First-principles data

DFT-PBEsol predicts that HfCuZn$_4$ in Cmmm, no. 65 has a computed band gap E$_g$ of 0.0 eV. DFT-HSE06 gives a (101) surface slab of Sr$_6$Sb$_3$O$_2$ (thickness ≈ 15 Å, indices referred to the ordered cell) a computed band gap E$_g$ of 0.0 eV. DFT-HSE06 predicts that Ca$_2$Ni$_2$GaC in Immm, no. 71 has a computed band gap E$_g$ of 0.0 eV. GAM gives Ag$_2$Au$_2$AsF in Fdd2, no. 43 a computed band gap E$_g$ of 0.0 eV. PBEsol+DMFT predicts that the (001) Ta$_3$Mo surface in P4/nmm, no. 129 (film 13.0 angstroms in thickness) has a computed band gap E$_g$ of 0.0 eV. DFT-HSE06 predicts that the (101) MgSc$_4$Al$_5$ surface in P4/mmm, no. 123 (film 12.5 angstroms in thickness) has a computed band gap E$_g$ of 0.0 eV. DFT-r2SCAN gives Ti$_3$CrMn$_4$ in P4/mmm, no. 123 (remark: doubtful) a computed band gap E$_g$ of 0.0 eV. HSE12s gives the (10$\bar{1}$0) MgScGa surface in P6$_3$/mmc, no. 194 (film 16.4 angstroms in thickness) a computed band gap E$_g$ of 0.0 eV. SG4 gives the (11$\bar{2}$0) ordered Hf$_{0.25}$Zr$_{0.75}$Sb$_{0.5}$P$_{0.5}$ surface in P3m1, no. 156 (film 9.5 angstroms in thickness) a computed band gap E$_g$ of 0.0 eV. DFT-r2SCAN predicts that the (110) B2 ScZn surface (film 14.0 angstroms in thickness) has a computed band gap E$_g$ of 0.0 eV. Experimentally, bulk CrSi2 (P6222) has a band gap of 0.36 eV (single crystal, indirect, optical). PBEsol+DMFT gives the (010) CrSi$_2$ surface in Fddd, no. 70 (film 9.5 angstroms in thickness) a computed band gap E$_g$ of 0.0 eV. In experiments on Al0.5In0.5N (alloy, wurtzite, P63mc), the optical gap is 2.56 eV (film, sputtered on sapphire, degenerate n-type 10^20-10^21 cm-3, Burstein-Moss shifted). HSE12 gives AlInN2 in P4/mmm a computed band gap E$_g$ of 2.8 eV.